formula; system; functional; remark; E_a(vacancy hop) − E_a(Ru self-hop), from barrier difference minus vacancy binding [eV]
substitutional Sb on the Ru site in amorphous Ru50Zr50; site average; RPBE on r²SCAN geometries; "the same calculation in r2SCAN missed its lab check; a learned potential made the glass; some hops differ from the host atom's; sites were chosen for an easy hop of the host's atom"; -0.26